{"formula": "Ti2N", "sg": "P42/mnm", "case": "interstitial Pd", "xc": "optB86b-vdW on r2SCAN geometries", "remark": "not checked against measurements", "dissolution energy of Pd, referenced to bulk Pd [eV]": 3.55}
{"formula": "orthorhombic NiSi", "sg": "Pnma", "case": "osmium substitutional on nickel", "xc": "PBEsol on r2SCAN geometries", "remark": "not checked against measurements", "solution energy of Os relative to bulk Os and bulk Ni [eV]": 0.63}
{"formula": "germanium interstitial in amorphous Ir₄₅Ta₅₅", "case": "largest interstitial voids as initial sites, relaxed, arithmetic mean over sites", "xc": "r²SCAN", "remark": "not checked against measurements; a learned potential made the glass", "heat of solution relative to bulk Ge [eV]": -0.11}
{"formula": "Nb4N3", "sg": "I4/mmm", "case": "Au on N's site, the lowest of the inequivalent sites", "xc": "r²SCAN", "remark": "not checked against measurements", "defect formation energy of dissolved Au, chemical potentials set by bulk Au and N₂ [eV]": 7.94}